Computed values

Calculations on R-niobium pentoxide (uniaxial strain ε = -3% along [001]) with r²SCAN yield a longest center-to-vertex distance in the Nb coordination polyhedron of 2.216 angstrom and a mean strain normal to the load axis of 0.533 %.

Calculations on CrB-type niobium monoboride ((010) biaxial strain, ε = +4.5%) with r²SCAN yield a longest center-to-vertex distance in the Nb coordination polyhedron of 2.532 angstrom and an ε⊥ (normal to the (010) plane) of -1.750 %.